First-principles data

formula, space group, system, theory, remark, result
hexagonal palladium silicide, P6̄2m, "structure type Fe₂P, shear plane (011̄0), shear direction [0001], other σij = 0", r2SCAN meta-GGA, past the first instability in r2SCAN, strain normal to the shear plane at 18.4% shear strain 6.5 %; strain normal to the shear plane at 19.2% shear strain 6.9 %; strain normal to the shear plane at 21% shear strain 7.1 %
"aqueous F⁻-induced Si–Si bond cleavage in Si(OH)₃–Si(OH)₃, a cluster model for silicon", -, "3 additional explicit water molecules, 1 M etchant, associative mechanism", PBE0-D3(BJ)/SMD//B3LYP-D4, this method missed its lab check, "Gibbs energy change ΔG for forming the prereaction complex from the separated reactants at 25 °C -6.4 kJ mol⁻¹; ΔG of TS1 for Si-F bond formation at 25 °C with respect to the separate reactants 30.7 kJ mol⁻¹; relative free energy ΔG of the adduct IM1 at 25 °C (separated reactants taken as zero) 23.1 kJ mol⁻¹; ΔG‡ of TS2 (Si–Si scission, 25 °C) measured from the separated reactants 71.2 kJ mol⁻¹; relative free energy of the bond-cleaved second intermediate bearing a new group on its center (25 °C, sum of isolated reactants set to zero) 44.6 kJ mol⁻¹; G_rel of the product complex (25 °C, reference: infinitely separated reactants) -109.0 kJ mol⁻¹"
beta-silicon nitride, -, "complex formed by an Al-for-Si substitution and Si on the N site, N site surrounded by 3 Si atoms averaging 1.73 Å away, m_tot(q = 0) = 0 μB, m_tot(q = -1) = 1 μB, q = -1 not in its ground-state configuration", DD-r2SCAN + one-dimensional multiphonon theory with HSE06 coupling, "one charge is never the lowest (negative U); the pair isn't bound at some charges; such values missed their lab check badly, and real capture can be far faster", "direct multiphonon electron capture cross-section at 300 K, charge state 0 1.5e-15 cm²"
gaseous Ru(acac)2(NH2)2(CO), -, acac: acetylacetonate, PBE0-D3(BJ)//ωB97X-D3(BJ), "a species has a lower, rearranged form", spin-splitting energy E(S = 1) − E(S = 0) 30.4 kJ mol⁻¹
adlayer of atomic Cu on Al/Cu-terminated θ-CuAl2(101), -, periodic surface cell of 1.41 square nanometres, RPBE//rev-vdW-DF2, not checked against measurements, "mean formation energy per adsorbate at 0.7 per nm², against Cu(s) -0.13 eV"
cubic boron nitride, -, "Si interstitial, net charge +2 per defect, number density 1 x 10^20/cm^3, scattering by free charge carriers excluded", r2SCAN + T-matrix and Boltzmann transport, this method missed its lab check on dopants that give free carriers; the defect's scattering is probably a little low, "kL (T = 300 K, boundary scattering length 20 nm) 47.6 W/m·K; kL (T = 300 K, boundary scattering length 100 nm) 95.7 W/m·K; kL (T = 300 K, boundary scattering length 1000 nm) 138 W/m·K"
"SiH3(NiPr2) adsorbed on hydroxylated bixbyite In2O3(111), with 3.4 bridging OH per nm²", -, "coverage 0.56 per nm², intact", r2SCAN+rVV10, "at best metastable, as a reacted form is lower in r2SCAN+rVV10; a bond of the surface opens", "adsorption-induced deformation energy of the surface 0.94 eV; distortion energy of the adsorbate, E_dist,ads 1.68 eV; interaction energy between the deformed adsorbate and the deformed surface -3.72 eV; nonlocal dispersion contribution to the adsorption energy -0.53 eV"
interstitial hydrogen in amorphous indium tungsten zinc oxide (In:W:Zn = 3:1:2), -, averaged over all O with 3 In and 1 Zn nearest neighbours, r2SCAN meta-GGA, a learned potential made the glass; not checked against measurements, E − ⟨E⟩ over O sites at q = +1 -0.04 eV
(CH3)2NNH2 adsorbed on Ru(0001) precovered with 0.6 cymene per nm², -, "1.59 nm² cell, cymene: p-cymene", optB88-vdW//rev-vdW-DF2, the same calculation in rev-vdW-DF2 missed its lab check on clean surfaces; the clean surface's cell may differ in width, coverage-induced change in adsorption energy from the clean surface (positive if weaker) 0.24 eV
amorphous gallium-zinc oxide (1:1 Ga:Zn), -, "O atom (bonded to 1 Ga and 3 Zn; to 1 Ga and 2 Zn without the defect; 3.79 Å from the defect) at an O vacancy (charge 0; the missing O was bonded to 2 Ga and 1 Zn; nearest metals Ga at 1.7 Å, Zn at 1.9 Å, Ga at 2.9 Å, Ga at 3.0 Å and Ga at 3.6 Å)", HSE06 on r2SCAN geometries, such values missed their lab check; a learned potential made the glass; includes a lasting rearrangement of the glass, NQCC C_Q for ¹⁷O 2.79 MHz
gaseous RuH(SiHCl2)(acac)2(CO), -, acac: acetylacetonate, ωB97X-D3(BJ), -, dipole moment 5.07 D
germanium-I, -, "P interstitial, net charge -1 per defect, number density 1 x 10^20/cm^3, scattering by free charge carriers excluded", PBEsol (partly with r2SCAN force constants) + T-matrix and Boltzmann transport, "the same calculation in r2SCAN missed its lab check on dopants that give free carriers; rough, as its electronic state depends on the k-points; the host's gap nearly or wholly closes in this functional; rough, as an atom is too loosely held to be harmonic; sensitive to a small gap between the defect's levels", phononic thermal conductivity kph at 200 K 29.4 W/m·K; phononic thermal conductivity kph at 400 K 17.8 W/m·K; phononic thermal conductivity kph at 600 K 12.8 W/m·K
rocksalt magnesium oxide, -, "complex formed by an Al-for-Mg substitution and a Sc-for-Mg substitution, charge +1, spin 1/2, about C2v symmetry, nucleus: Mg with 6 O at 2.08 to 2.35 Å, 2.99 Å from the atom with the most spin, mean of 2 alike", HSE06 hybrid DFT, -, ²⁵Mg quadrupolar coupling constant CQ 5.77 MHz; asymmetry of the EFG tensor 0.35; local spin population from Voronoi analysis 0.024 electrons; s-orbital spin population in the atom's PAW sphere 0.002 electrons; site-projected net spin of p character (PAW sphere) 0.002 electrons; d contribution to the site's PAW-sphere spin magnetisation 0.002 electrons
zincblende indium phosphide, -, "Sr-for-In substitution, defect charge of -1", DFT (PBEsol), -, shortest Sr–P distance around Sr (×4) 2.81 angstrom; Sr–P stretching force constant for the 4 nearest P neighbors 5.1 eV/Å²
amorphous gallium-zinc oxide (1:2 Ga:Zn), -, "Zn atom (bonded to 4 O; 3.71 Å from the defect) at an O vacancy with one H 4.0 Å away (charge -1; as H on metal; the missing O was bonded to 1 Ga and 2 Zn; the metals nearest to the vacant site are Zn at 1.4 Å, Zn at 1.7 Å, Ga at 2.1 Å, Ga at 3.1 Å and Zn at 3.2 Å)", r2SCAN meta-GGA, "not checked against measurements; a learned potential made the glass; metals trap two of the electrons, and in HSE06 such forms are almost never as stable as charge +1; without the cell's charged background, about 0.2 eV higher per unit of positive charge; with the core hole its sign may differ", "Zn 1s XPS binding energy shift (initial-state approximation) referenced to the mean of all Zn sites in the defect-free film 0.10 eV; ΔEB(Zn 1s, initial state) with respect to the same site in the defect-free cell 0.07 eV"
amorphous Ga-Zn oxide (Ga:Zn = 2:1), -, "O atom (bonded to 2 Ga and 1 Zn; 3.95 Å from the defect) at an O vacancy (charge +2; the missing O was bonded to 2 Ga and 1 Zn; nearest metals Zn at 1.9 Å, Ga at 2.5 Å, Ga at 2.8 Å, Ga at 2.8 Å and Ga at 3.2 Å)", r2SCAN meta-GGA, "not checked against measurements; a learned potential made the glass; without the cell's charged background, about 0.2 eV higher per unit of positive charge; with the core hole its sign may differ", "O 1s XPS binding energy shift (initial-state approximation) referenced to the mean of all O sites in the defect-free film -0.11 eV; ΔEB(O 1s, initial state) with respect to the same site in the defect-free cell 0.10 eV"
CHC* on Ir(100), -, -, r2SCAN+rVV10//rev-vdW-DF2, the same calculation in rev-vdW-DF2 missed its lab check, formation energy referenced to gas-phase CH₄ and H₂ 1.77 eV
"(Sc, V) co-doped monoclinic HfO₂ (P21/c) with 3.12% Sc and 3.12% V on the cation sites", -, "fully relaxed, single Hf₃₀ScVO₆₄ SQS", r2SCAN+rVV10, -, effective coordination number (ECN) of O 3.4; mean bond distance of O to its bonded neighbours 2.113 angstrom
amorphous phase of In-Ga-Zn-O with 2:3:1 cation stoichiometry, -, "Ga atom (bonded to 6 O; to 5 O without the defect; 2.54 Å from the defect) at interstitial H (charge +1; as a hydroxyl; nearest metals Ga at 2.5 Å, Zn at 2.6 Å, Zn at 2.8 Å, In at 2.9 Å and In at 2.9 Å)", r2SCAN meta-GGA, "not checked against measurements; a learned potential made the glass; without the cell's charged background, about 0.2 eV higher per unit of positive charge; with the core hole its sign may differ", "Ga 1s XPS binding energy shift (initial-state approximation) referenced to the mean of all Ga sites in the defect-free film 0.20 eV; ΔEB(Ga 1s, initial state) with respect to the same site in the defect-free cell 0.29 eV"
the aqueous cleavage of the Si-O bond of SiH2(SiH3)-OH (a cluster model of silicon) by F⁻, -, "3 further explicit waters, etchant at 1 mol/L, associative path", DLPNO-CCSD(T)/CBS//B3LYP-D4 plus ωB97M-V/SMD solvation, this method missed its lab check, "ΔG of TS1 for Si-F bond formation at 25 °C with respect to the separate reactants 54.9 kJ mol⁻¹; G_rel of the product complex (25 °C, reference: infinitely separated reactants) 89.3 kJ mol⁻¹"
"substitutional indium (In_Hf) near the interface in an amorphous HfO₂-on-In₃GaZn₂O₈ stack, both layers amorphous", -, "layer: amorphous In₃GaZn₂O₈, distance from interface 1: 0.0 Å, bonded atoms: 6 O", HISS, one site in one model; a metastable level in HSE06; involves a charge at which the stack's own anions bond to each other; the same calculation in HSE06 missed its lab check, (+1/0) charge transition level above the a-In₃GaZn₂O₈ VBM 2.12 eV
AlF_ads + H_ads → Al_ads + HF_ads on aluminum-terminated NiAl(100), -, -, harmonic transition-state theory on RPBE//rev-vdW-DF2, "freeing the products takes more than this barrier; a much lower path may exist; probably too high; only an estimate, as no saddle converged; a reactant or product has no intact minimum", "log10 of the forward rate coefficient in s⁻¹ per surface site at 200 °C, for unit coverages of the reactants -11.3; log10 of the forward rate coefficient in s⁻¹ per surface site at 300 °C, for unit coverages of the reactants -7.0; log10 of the forward rate coefficient in s⁻¹ per surface site at 400 °C, for unit coverages of the reactants -4.0"
(101) surface of α-cristobalite SiO₂ bearing 2.4 trimethylsiloxy and 2.4 OH groups per square nanometer, -, "C atom (in a molecule with no bond to the surface; bonded to 3 H and O) of intact adsorbed Hf(MeCp)2Me(OMe), 0.61 nm⁻² coverage", r2SCAN+rVV10, one of several forms of this termination, carbon–hydrogen bond length 1.10 angstrom; carbon–oxygen bond length 1.39 angstrom; vertical offset Δz from the highest non-H atom of the pre-adsorption surface -0.9 angstrom
HfO₂/SiO₂/strained-Si₀.₇₅Ge₀.₂₅(001) stack (Si in-plane lattice parameter), -, "added S atom (bonded to 1 Si at 2.06 Å and 1 Ge at 2.31 Å with an angle of 96°; 0.1 Å into the Si0.75Ge0.25 from the Si0.75Ge0.25/SiO2 interface at the channel's upper face) at a Si dangling bond (backed by one Ge, one O and one Si) with added S (charge +1; at the Si0.75Ge0.25/SiO2 interface at the channel's upper face) in a stack", HSE06 hybrid DFT, one small model of the interface; the alloy is an ordered stand-in; the defect has rebonded away from its first site, S IAO charge (ground state) -0.36 e